MnTa4S8 (P63/mmc): theory against experiment

Band gap
- calculated, DFT-HSE06: 0.00 eV
- calculated, r²SCAN+rVV10: 0.00 eV
- calculated, DFT-r2SCAN: 0.00 eV
- calculated, DFT-PBE: 0.00 eV
- lab: 0 eV (metallic, no gap)